Computed values

r2SCAN run on Ag4Au3Pt (P-1), neutral vacancy on the Pt sublattice (V_{Pt}), 32-atom cell finished: density of states N(E) averaged over approximately EF ± 0.4 eV = 0.304 states/eV per atom
HSE06 run on Cu3Ag(001) slab (Imma), 22.1 Å film (remark: doubtful: it includes the strain energy of another functional's geometry) finished: surface energy γ = 0.92 J m⁻²
HSE06 run on In4NPAs2 (Pmm2), Sn substituting for In (next to 1 N), 1 in 16 finished: theoretical occupied-unoccupied gap = 0.000 eV
PBEsol run on Zr4CoPt (I422), (100) surface, 13.0 Å film finished: density of states N(E) averaged over approximately EF ± 0.2 eV = 1.237 states/eV per atom
r2SCAN run on Al2Co3Si(110) slab (P4/mmm), 7.9 Å film finished: surface energy γ = 2.04 J m⁻²
PBEsol+D3(BJ) run on NaPSe3 (C2/m), (110) surface, 12.0 Å film (remark: doubtful: it includes the strain energy of another functional's geometry) finished: surface energy γ = 0.33 J m⁻²
r2SCAN+rVV10 run on Al8Co4Sc (I4/mmm), neutral vacancy on the Co sublattice (V_{Co}), 26-atom cell, from the pure elements finished: formation energy = 1.60 eV
HSE12s run on AlV5(100) slab (Cmmm), 6.4 Å film finished: E_vac − EF = 5.13 eV